Calculated properties

atomic C adsorbed on Rh(100) by r2SCAN+rVV10//rev-vdW-DF2 (remark: the same calculation in rev-vdW-DF2 missed its lab check) => formation energy relative to CH4(g) and H2(g) 0.63 eV
AlHF adsorbed on Al-terminated NiAl(100) by optB88-vdW//rev-vdW-DF2 (remark: the same calculation in rev-vdW-DF2 missed its lab check) => formation energy relative to Al(s) and HF(g) -2.82 eV
CHOH adsorbed on Ir(111) precovered with 1.9 (MeCp) per nm², 1.61 nm² cell by rev-vdW-DF2 (remark: this method missed its lab check on clean surfaces) => E_form (ref. CH4(g), H2O(g), H2(g)) 1.10 eV
CH2C(CH2)NCH–NiSi(010) adsorption system (nickel/silicon surface termination, Miller indices in the b < a < c setting) by optB88-vdW//rev-vdW-DF2 (remark: the same calculation in rev-vdW-DF2 missed its lab check) => E_form (ref. CH4(g), NH3(g), H2(g)) 3.58 eV
Al(N(CH3)2)F bound to the mixed Al–Ru termination of RuAl(110) by rev-vdW-DF2 (remark: this method missed its lab check) => reaction energy of formation from solid aluminum and the gases CH4, NH3, HF and H2 -1.80 eV
HCOO on the (0001) surface of ruthenium precovered with 5.9 CH3 species per nm², supercell area of 1.02 nm² by RPBE//rev-vdW-DF2 (remark: the same calculation in rev-vdW-DF2 missed its lab check on clean surfaces) => E_form (ref. H2O(g), CH4(g), H2(g)) 1.50 eV, change in adsorbate binding energy from the clean surface (positive = weakened, negative = strengthened) -0.07 eV